Task: estimate the PBEsol ΔSCF on r²SCAN+rVV10 geometries result for an Al atom (in C4H10AlO; bonded to O and C, and to 2 O of the surface) of the adsorbed product of the step O-H* + AlMe2(OiPr) → O-AlMe(OiPr)* + CH4 on HfO₂(-111) (monoclinic, hydroxylated, 2.3 terminal OH + 2.3 bridging OH + 2.3 H₂O per nm²) (coverage 0.76 per nm²) (remark: its lab check passed, but had no case like this; its calibration, in a metal, may not carry over; the product may have lower forms).
Answer: Al 2p3/2 core-level binding energy (CLBE, from the surface's pre-adsorption vacuum level, aligned to one measured peak) 78.66 eV

Q: What does HSE06 (partly with r²SCAN force constants) + T-matrix and Boltzmann transport give for an interstitial Cu atom (Cuᵢ) in cassiterite (SnO₂) (charge +2, 1 unpaired electron, no free-carrier scattering, averaged over directions) (remark: the same calculation in r2SCAN missed its lab check on dopants that give free carriers; the defect's scattering is probably a little low; leaves out scattering by the defect's spin or reorientation)?
A: The kL (300 K, defect conc. 1e17 cm⁻³) is 47.7 W/m-K, the lattice thermal conductivity at 300 K for a defect concentration of 1 × 10¹⁸ cm⁻³ is 47.3 W/m-K, the lattice thermal conductivity κl (300 K, 1e19 defects/cm³) is 44.2 W/m-K, the lattice contribution to the thermal conductivity at 300 K with 1 × 10²⁰ defects per cm³ is 29.8 W/m-K and the κph (T = 300 K, n_def = 1 × 10²¹ cm⁻³) is 12.0 W/m-K.